r²SCAN+rVV10+SOC gives ScSb3Se2Te4 (R3m) (remark: doubtful: it includes the strain energy of another functional's geometry) an E<sub>form</sub> of -0.5 eV/atom.
MACE-MPA-0 (machine-learned potential) predicts that Cu<sub>4</sub>As (I4/m) has an average volume per atom of 13 Å^3/atom.
LDA gives CdY<sub>2</sub>Ag (P4/mmm) an average volume per atom of 23 Å^3/atom.
vdW-DF-cx gives BaNiSn<sub>3</sub> (I4mm) (+2% biaxial strain parallel to (001), zero out-of-plane strain) a density of states within about 0.2 eV of the Fermi energy of 0.401 states/eV per atom, a strain energy of 9.113 meV atom⁻¹ and a mean in-plane stress (negative in compression) of 2.697 GPa.
r²SCAN predicts that SnHgZn<sub>3</sub>S<sub>3</sub>Te<sub>2</sub> (Cm) has a calculated energy band gap of 1.2 eV.
PBEsol0 predicts that La3GaO6 (Cmc21) (at 12 GPa) has a calculated smallest valence-to-conduction band gap at the same k-point of 6.438 eV.
LDA gives La<sub>2</sub>Co<sub>4</sub>Sb<sub>3</sub>As (Amm2) (remark: doubtful: it includes the strain energy of another functional's geometry) an E<sub>form</sub> of -0.6 eV/atom.
r²SCAN+SOC predicts that YZnSn2 (P4/nmm) (-0.5% biaxial strain in the (001) plane) has a density of states within about 0.2 eV of the Fermi energy of 0.369 states/eV per atom, a strain energy of 0.442 meV atom⁻¹ and a mean in-plane stress (negative in compression) of -0.634 GPa.
WC predicts that ReAlSi (P4/nmm) has a calculated energy band gap of 0.4 eV.
r²SCAN gives TiVPd<sub>2</sub>Si<sub>4</sub> (P4/mmm) a minimum optical phonon frequency ω<sub>min</sub> at the Γ point (imaginary modes negative) of 77.66 1/cm.
In the lab, BaSiO3 (amorphous) shows a refractive index of 1.646 (at 589 nm). r²SCAN predicts that 9R perovskite BaSiO<sub>3</sub> has a minimum optical phonon frequency ω<sub>min</sub> at the Γ point (imaginary modes negative) of 110.9 1/cm, an average high-frequency dielectric constant of 3.664, a directionally averaged long-wavelength refractive index of 1.914 and a Δn (n<sub>e</sub> − n<sub>o</sub>) of -0.020.
r²SCAN+D3(BJ) gives NaGaO<sub>2</sub> (I-42d) a static dielectric constant of 7.
r²SCAN gives CaCuAl6 (P4/mmm) a resistivity ρ at 300 K of 12 uOhm cm.
SCAN+rVV10 gives Sc<sub>6</sub>O (P-31m) (at a pressure of 1 GPa) a density of states within about 0.2 eV of the Fermi energy of 1.410 states/eV per atom.
PET-MAD-S 1.6 (machine-learned potential) gives TaNbAl<sub>4</sub> (F-43m) a longitudinal acoustic velocity (polycrystalline average) of 6.546 km s⁻¹, a polycrystalline transverse sound velocity of 3.929 km s⁻¹ and a Debye temperature from elastic constants of 518.9 K.
LDA gives NbPdSi (Pnma) (with the lattice vectors of HfPdSi) a density of states within about 0.4 eV of the Fermi energy of 0.605 states/eV per atom.